- Ta3WN4 (#187), spin-orbit: if heavy: the Boltzmann equation for a metal (r2SCAN, scaled by Ziman's formula, with PBEsol's spin-orbit correction) electron-phonon resistivity at 77 K in the Ziman approximation 1.61 uOhm cm
- CrH (Fm-3m), no spin: DFT (r2SCAN) density 6.67 g/cm³
- SrLaNiO4 (#107), wavelength: 555, thickness: 200: r2SCAN, for the best-conducting or the mean polarisation (remark: above a zero of ε1 at 0.44 eV that is too damped to count) lowest plasmon energy (best-conducting or mean polarization) 22.87 eV
- YMgPt2 (P4/mmm): DFT (r2SCAN) K_0 123 GPa
- CdSb2 (#98), temperature: 600, bands: hse06, carriers: electrons, doping: 19: r2SCAN's bands fitted to HSE06's (with spin-orbit coupling) band gap used in the calculation (HSE06 with spin-orbit coupling) 0.34 eV
- Gd2FeOsB4 (#11): DFT (r2SCAN) density 10.12 g/cm³, energy above the lowest-energy combination of other phases 29 meV per atom, cohesive energy 6.18 eV per atom, DOS(E_F) 0.19 per eV per atom
- V2O5 (C2), (100) surface: r2SCAN+rVV10 surface formation energy 0.52 J/m2
- YGe2Si (#63): r2SCAN+rVV10 intraband plasma frequency for a-axis polarisation 5.86 eV, ω_p,b 2.87 eV, plasma frequency along the c axis 6.29 eV, ħω_p (largest principal component) 6.29 eV